Relaxed structures from a DFT study of atomic H adsorbed on Ni/Si-terminated NiSi(111) precovered with 1.7 CH2CHCH2 per nm²

They can include metastable forms and reference structures, such as a clean host or a free molecule. Learned potentials proposed many of the starting structures, and made any amorphous part.

A slab (C6H11Ni42Si48), relaxed in rev-vdW-DF2 with the first 51 atoms held:
107
Lattice="12.2077 0 0 -3.6401 9.4845 0 0 0 25" pbc="T T F"
Si 10.925 0.632 6
Si 5.643 3.794 6
Si 0.36 6.955 6
Ni 10.224 2.833 6.214
Ni 4.942 5.995 6.214
Ni -0.341 9.156 6.214
Si 5.426 0.475 6.349
Si 0.144 3.637 6.349
Si 7.069 6.798 6.349
Si 1.746 1.488 6.425
Si 8.671 4.65 6.425
Si 3.389 7.811 6.425
Ni 3.874 2.291 6.56
Ni -1.409 5.453 6.56
Ni 5.516 8.614 6.56
Si 8.455 1.331 6.774
Si 3.172 4.492 6.774
Si -2.11 7.654 6.774
Ni 6.365 2.25 7.511
Ni 1.083 5.412 7.511
Ni 8.008 8.573 7.511
Ni -0.119 1.743 7.78
Ni 6.806 4.905 7.78
Ni 1.523 8.066 7.78
Si 9.998 2.662 8.517
Si 4.716 5.824 8.517
Si -0.567 8.985 8.517
Ni 2.372 1.702 8.731
Ni 9.297 4.863 8.731
Ni 4.015 8.025 8.731
Si 6.102 0.357 8.942
Si 4.499 2.505 8.866
Si 0.82 3.518 8.942
Si -0.783 5.667 8.866
Si 7.745 6.68 8.942
Si 6.142 8.828 8.866
Ni 8.229 1.16 9.077
Ni 2.947 4.321 9.077
Ni -2.336 7.483 9.077
Si 0.603 0.2 9.291
Si 7.528 3.361 9.291
Si 2.246 6.522 9.291
Ni 10.721 1.119 10.028
Ni 5.438 4.28 10.028
Ni 0.156 7.441 10.028
Ni 4.236 0.612 10.296
Ni -1.046 3.773 10.296
Ni 5.879 6.934 10.296
Si 2.147 1.531 11.033
Si 9.072 4.692 11.033
Si 3.789 7.854 11.033
Ni 6.722 0.579 11.232
Ni 1.447 3.745 11.267
Ni 8.347 6.899 11.277
Si 8.85 1.339 11.427
Si 3.599 4.509 11.44
Si -0.109 5.546 11.435
Si -1.718 7.65 11.436
Si 6.831 8.708 11.445
Si 5.197 2.376 11.491
Ni 0.421 0.015 11.573
Ni 7.327 3.18 11.596
Ni 2.044 6.329 11.585
Si -0.289 2.236 11.71
Si 1.374 8.556 11.729
Si 6.6 5.391 11.754
Ni 9.731 3.09 12.586
Ni 4.486 6.304 12.596
Ni -0.786 9.399 12.577
Ni 3.296 2.575 12.833
Ni -1.999 5.746 12.829
Ni 4.956 8.939 12.817
Si 6.567 0.286 13.644
Si 1.239 3.355 13.649
Ni 0.479 5.573 13.64
Ni 7.526 8.818 13.635
Ni 5.797 2.521 13.719
Si 8.165 6.54 13.66
Ni -0.536 1.872 13.833
Ni 6.346 5.081 13.907
Ni 1.228 8.114 13.859
Si 1.07 0.369 14.02
Si 7.937 3.538 14.032
Si 4.222 4.339 14.017
Si 2.59 6.297 13.976
Si -0.931 7.395 14.037
Si 9.607 1.045 14.098
Si 4.186 0.898 14.235
Si -1.187 4.083 14.254
Si 5.824 7.35 14.267
H 5.419 7.393 15.721
C 1.933 0.031 15.752
C 8.977 1.658 15.818
C 8.793 3.183 15.768
C -1.534 7.988 15.777
C 3.257 0.795 15.918
C 10.104 3.969 15.942
H -2.488 7.496 16.026
H 8.027 1.16 16.067
H 3.066 1.839 16.22
H 9.891 5.005 16.256
H 1.216 0.355 16.528
H 8.061 3.509 16.529
H -0.782 7.677 16.525
H 9.725 1.365 16.578
H 3.886 0.33 16.698
H 10.742 3.511 16.719

A slab (C6H11Ni42Si48), relaxed in rev-vdW-DF2 with the first 51 atoms held:
107
Lattice="12.2077 0 0 -3.6401 9.4845 0 0 0 25" pbc="T T F"
Si 10.925 0.632 6
Si 5.643 3.794 6
Si 0.36 6.955 6
Ni 10.224 2.833 6.214
Ni 4.942 5.995 6.214
Ni -0.341 9.156 6.214
Si 5.426 0.475 6.349
Si 0.144 3.637 6.349
Si 7.069 6.798 6.349
Si 1.746 1.488 6.425
Si 8.671 4.65 6.425
Si 3.389 7.811 6.425
Ni 3.874 2.291 6.56
Ni -1.409 5.453 6.56
Ni 5.516 8.614 6.56
Si 8.455 1.331 6.774
Si 3.172 4.492 6.774
Si -2.11 7.654 6.774
Ni 6.365 2.25 7.511
Ni 1.083 5.412 7.511
Ni 8.008 8.573 7.511
Ni -0.119 1.743 7.78
Ni 6.806 4.905 7.78
Ni 1.523 8.066 7.78
Si 9.998 2.662 8.517
Si 4.716 5.824 8.517
Si -0.567 8.985 8.517
Ni 2.372 1.702 8.731
Ni 9.297 4.863 8.731
Ni 4.015 8.025 8.731
Si 6.102 0.357 8.942
Si 4.499 2.505 8.866
Si 0.82 3.518 8.942
Si -0.783 5.667 8.866
Si 7.745 6.68 8.942
Si 6.142 8.828 8.866
Ni 8.229 1.16 9.077
Ni 2.947 4.321 9.077
Ni -2.336 7.483 9.077
Si 0.603 0.2 9.291
Si 7.528 3.361 9.291
Si 2.246 6.522 9.291
Ni 10.721 1.119 10.028
Ni 5.438 4.28 10.028
Ni 0.156 7.441 10.028
Ni 4.236 0.612 10.296
Ni -1.046 3.773 10.296
Ni 5.879 6.934 10.296
Si 2.147 1.531 11.033
Si 9.072 4.692 11.033
Si 3.789 7.854 11.033
Ni 6.724 0.591 11.197
Ni 8.367 6.884 11.237
Ni 1.447 3.748 11.276
Si 8.851 1.336 11.417
Si 3.595 4.507 11.428
Si -0.107 5.551 11.403
Si -1.712 7.666 11.435
Si 5.192 2.379 11.495
Si 6.832 8.692 11.481
Ni 0.414 0.016 11.571
Ni 7.321 3.178 11.6
Ni 2.041 6.359 11.627
Si -0.293 2.233 11.711
Si 1.382 8.572 11.722
Si 6.591 5.397 11.777
Ni 9.721 3.091 12.591
Ni 4.478 6.303 12.558
Ni -0.774 9.409 12.59
Ni 3.297 2.584 12.841
Ni -1.978 5.745 12.815
Ni 4.943 8.945 12.842
Si 6.587 0.411 13.573
Si 1.223 3.316 13.65
Ni 0.451 5.533 13.606
Si 8.213 6.552 13.628
Ni 5.781 2.573 13.74
Ni 7.524 8.831 13.691
Ni -0.543 1.854 13.835
Ni 1.315 8.095 13.869
Si 1.08 0.365 14.044
Si 7.934 3.585 14.039
Si 4.23 4.35 14.047
Ni 6.341 5.132 13.957
Si 2.561 6.117 13.997
Si -0.888 7.402 14.013
Si 9.583 1.08 14.103
Si 4.189 0.906 14.241
Si 5.881 7.333 14.187
Si -1.196 4.068 14.257
H 2.499 7.529 14.89
C 1.96 0.012 15.766
C 8.944 1.685 15.822
C 8.778 3.211 15.777
C -1.486 7.971 15.762
C 3.278 0.788 15.931
C 10.101 3.979 15.947
H -2.429 7.461 16.012
H 7.987 1.196 16.059
H 3.078 1.828 16.241
H 9.902 5.018 16.258
H 8.052 3.546 16.54
H -0.721 7.66 16.498
H 1.249 0.314 16.556
H 9.683 1.378 16.584
H 3.917 0.324 16.702
H 10.734 3.515 16.723

A slab (C6H11Ni42Si48), relaxed in rev-vdW-DF2 with the first 51 atoms held:
107
Lattice="12.2077 0 0 -3.6401 9.4845 0 0 0 25" pbc="T T F"
Si 10.925 0.632 6
Si 5.643 3.794 6
Si 0.36 6.955 6
Ni 10.224 2.833 6.214
Ni 4.942 5.995 6.214
Ni -0.341 9.156 6.214
Si 5.426 0.475 6.349
Si 0.144 3.637 6.349
Si 7.069 6.798 6.349
Si 1.746 1.488 6.425
Si 8.671 4.65 6.425
Si 3.389 7.811 6.425
Ni 3.874 2.291 6.56
Ni -1.409 5.453 6.56
Ni 5.516 8.614 6.56
Si 8.455 1.331 6.774
Si 3.172 4.492 6.774
Si -2.11 7.654 6.774
Ni 6.365 2.25 7.511
Ni 1.083 5.412 7.511
Ni 8.008 8.573 7.511
Ni -0.119 1.743 7.78
Ni 6.806 4.905 7.78
Ni 1.523 8.066 7.78
Si 9.998 2.662 8.517
Si 4.716 5.824 8.517
Si -0.567 8.985 8.517
Ni 2.372 1.702 8.731
Ni 9.297 4.863 8.731
Ni 4.015 8.025 8.731
Si 6.102 0.357 8.942
Si 4.499 2.505 8.866
Si 0.82 3.518 8.942
Si -0.783 5.667 8.866
Si 7.745 6.68 8.942
Si 6.142 8.828 8.866
Ni 8.229 1.16 9.077
Ni 2.947 4.321 9.077
Ni -2.336 7.483 9.077
Si 0.603 0.2 9.291
Si 7.528 3.361 9.291
Si 2.246 6.522 9.291
Ni 10.721 1.119 10.028
Ni 5.438 4.28 10.028
Ni 0.156 7.441 10.028
Ni 4.236 0.612 10.296
Ni -1.046 3.773 10.296
Ni 5.879 6.934 10.296
Si 2.147 1.531 11.033
Si 9.072 4.692 11.033
Si 3.789 7.854 11.033
Ni 6.717 0.585 11.239
Ni 1.443 3.741 11.249
Ni 8.374 6.89 11.214
Si 8.851 1.332 11.429
Si 3.587 4.504 11.437
Si -0.106 5.546 11.444
Si -1.705 7.668 11.429
Si 5.194 2.38 11.47
Ni 2.039 6.316 11.543
Si 6.835 8.694 11.484
Ni 0.415 0.018 11.572
Ni 7.333 3.183 11.588
Si -0.289 2.237 11.71
Si 1.372 8.547 11.73
Si 6.616 5.406 11.763
Ni 9.73 3.097 12.59
Ni 4.451 6.268 12.647
Ni -0.808 9.428 12.592
Ni 3.305 2.606 12.824
Ni -1.981 5.757 12.826
Ni 4.953 8.93 12.854
Si 6.542 0.282 13.637
Si 1.252 3.382 13.643
Si 8.219 6.582 13.606
Ni 5.833 2.529 13.688
Ni 0.502 5.62 13.651
Ni 7.523 8.857 13.693
Ni -0.54 1.905 13.837
Ni 6.373 5.12 13.927
Si 2.558 6.543 13.86
Ni 1.135 8.225 13.871
Si 1.068 0.416 14.036
Si 7.947 3.567 14.036
Si 9.591 1.091 14.093
Si 4.291 4.257 14.131
Si -0.97 7.419 14.056
Si 5.913 7.323 14.224
Si 4.156 0.982 14.254
Si -1.169 4.111 14.253
H 3.654 4.443 15.486
C 1.921 0.072 15.769
C 8.973 1.699 15.82
C 8.807 3.225 15.776
C -1.569 8.025 15.796
C 3.243 0.842 15.943
C 10.126 3.998 15.944
H 8.018 1.21 16.066
H -2.53 7.552 16.054
H 3.045 1.874 16.28
H 9.924 5.034 16.262
H 1.2 0.401 16.539
H 8.08 3.561 16.537
H -0.818 7.703 16.542
H 9.719 1.393 16.576
H 3.885 0.362 16.704
H 10.763 3.531 16.716
